{"compound": "O-site vacancy in 5:1 In:Si amorphous oxide (cation atomic ratio)", "system": "averaged across sites, E_F at the CBM, relative to half the O2 energy", "method": "HISS", "remark": "a learned potential made the glass; not checked against measurements; some of its traps are shallow in r2SCAN, and may ionise in a larger cell", "energy required to form the defect in charge state 0 [eV]": 4.25}
{"compound": "HCOOH* → CHOH* + O* on Ir(111) precovered with 2.9 CH2CHCH2/nm²", "system": "supercell area of 1.03 nm²", "method": "harmonic transition-state theory on rev-vdW-DF2", "remark": "this method missed its lab check on clean surfaces' barriers; any barrier to entering the layer is left out", "log10 of the reactive sticking coefficient at 300 °C, neglecting site blocking by the layer": -7.3}